Task: estimate the PBEsol result for ordered Ga$_{0.5}$Al$_{0.5}$N (11$\bar{2}$0) in P3m1, No. 156 (film 6.3 angstroms in thickness).
Answer: surface energy 2.1 J/m2

Q: What does PBE+D3(BJ) give for a nanosheet of ordered Mo$_{0.5}$W$_{0.5}$Se$_{2}$ in C2/m, No. 12 (2-layer-thick film)?
A: The mean distance to the nearest neighbour is 2.531 Å, the height between the outermost atoms is 9.751 Å and the mean spacing of the layers is 6.391 Å.

Task: estimate the GW (G0W0@PBE) result for SrCaTi2O6 in Fm-3m.
Answer: calculated band gap 3.5 eV

Task: estimate the r2SCAN+SOC result for a neutral Ti vacancy in TiTaCN in R3m (28-atom cell).
Answer: density of states within about 0.4 eV of the Fermi level 0.247 states/eV per atom

Task: estimate the PET-OMat-S (machine-learned potential) result for a nanosheet of TaHfSe$_{4}$ in P2/m, No. 10 (layer count 1) (remark: doubtful: it includes the strain energy of another functional's geometry).
Answer: formation energy -1.0 eV/atom

Q: What does PBE give for face-centered cubic Li (001) (film 8.6 angstroms in thickness)?
A: The surface energy is 0.5 J/m2.

Q: What does MS2 give for a substitutional Y impurity at the Sc site in ScTe in P6$_{3}$/mmc, No. 194 (Y doping level: 25%)?
A: The density of states within about 0.4 eV of the Fermi level is 0.559 states/eV per atom.

Q: What does MACE-MPA-0 (machine-learned potential) give for Bi substituting for Mg in Mg2Pt3O8 in R-3m (1 in 4)?
A: The substitution energy is 3.3 eV.

Q: What does r2SCAN give for a substitutional Sr impurity at the K site in CaK$_{2}$C$_{2}$O$_{6}$ in R$\bar{3}$m, No. 166 (Sr doping level: 25%)?
A: The lattice constant a is 5.354 Å, the lattice constant c is 17.55 Å, the mean distance from the doped site to its 9 nearest neighbours is 2.736 Å and the change in volume per atom is -3.835 %.

Task: estimate the PBE+D3(BJ) result for a neutral O interstitial in ordered Si$_{0.5}$Ge$_{2.5}$N$_{4}$ in Pm, No. 6 (28-atom supercell).
Answer: calculated widest gap near the Fermi level 1.884 eV and calculated gap between filled and empty levels 1.884 eV

Q: What does r2SCAN give for WHfO$_{4}$ in Cmmm, No. 65?
A: The density of states within about 0.2 eV of the Fermi level is 0.691 states/eV per atom.

Task: estimate the rev-vdW-DF2 result for Sc$_{3}$ThAs$_{4}$ in Pm$\bar{3}$m, No. 221.
Answer: density of states within about 0.4 eV of the Fermi level 0.316 states/eV per atom

Task: estimate the PBEsol result for a neutral P vacancy defect (site 5 of 6) in Al$_{5}$InP$_{6}$ in P3m1, No. 156 (48-atom supercell) (remark: doubtful: the moment doesn't fit the electron count, so bands are partly filled on this k-mesh).
Answer: calculated gap between filled and empty levels 0.000 eV

Q: What does PBE+D3(BJ) give for ordered In$_{0.5}$Ga$_{0.5}$Se in P$\bar{6}$m2, No. 187?
A: The lattice constant a is 3.894 Å and the lattice constant c is 16.37 Å.

Task: estimate the r2SCAN result for anti-NiAs-type NbN.
Answer: density of states within about 0.2 eV of the Fermi level 0.177 states/eV per atom and mean Fermi velocity 4.859 10⁵ m/s

Task: estimate the PET-OMat-S (machine-learned potential) result for Te substituting for As (site 6 of 7) in Ga4Al3As7 in P1 (1 in 14).
Answer: substitution energy 0.5 eV